DFT results

- SrCdHf2O6 (Pmn2_1): r²SCAN calculated density 8.30 g/cm3, energy relative to competing phases 29 meV atom⁻¹, energy of cohesion 6.45 eV per atom
- TiAgAu2P5 (C2/m): r2SCAN+rVV10 calculated density 7.60 g/cm3, energy relative to competing phases 165 meV atom⁻¹, energy of cohesion 3.94 eV per atom, D(EF) 0.19 per eV per atom
- CoTiW2S6 (Cmcm): r2SCAN+rVV10 calculated density 6.80 g/cm3, energy relative to competing phases 46 meV atom⁻¹, energy of cohesion 5.50 eV per atom, D(EF) 0.19 per eV per atom
- NaGaCr2O4 (I-42m): r2SCAN+U calculated density 4.75 g/cm3, energy relative to competing phases 179 meV atom⁻¹
- Y3MnFe2C6 (Amm2): r²SCAN calculated density 5.61 g/cm3, energy relative to competing phases 19 meV atom⁻¹, energy of cohesion 6.19 eV per atom, D(EF) 0.28 per eV per atom
- SrRuO5 (P-1): r²SCAN calculated density 4.10 g/cm3, energy relative to competing phases 19 meV atom⁻¹, energy of cohesion 4.72 eV per atom
- MnGe2 (P4/mmm), no spin: r²SCAN calculated density 7.59 g/cm3, energy of cohesion 3.47 eV per atom, D(EF) 1.124 per eV per atom
- BiRhRuO6 (P2_1/m), no spin: r2SCAN+rVV10 calculated density 8.08 g/cm3, energy of cohesion 4.67 eV per atom, D(EF) 0.645 per eV per atom
- BeFeN2 (I-42d): r²SCAN calculated density 4.35 g/cm3, energy relative to competing phases 226 meV atom⁻¹, energy of cohesion 4.87 eV per atom, D(EF) 0.35 per eV per atom
- Mn2FeAl (Imm2): r²SCAN calculated density 6.18 g/cm3, energy relative to competing phases 25 meV atom⁻¹, energy of cohesion 3.84 eV per atom, D(EF) 0.42 per eV per atom
- Cu3VO5 (P2/c): r2SCAN+U calculated density 4.83 g/cm3, energy relative to competing phases 47 meV atom⁻¹
- BiPtS3 (P3): r2SCAN+rVV10 calculated density 7.39 g/cm3, energy relative to competing phases 66 meV atom⁻¹, energy of cohesion 3.98 eV per atom, D(EF) 0.20 per eV per atom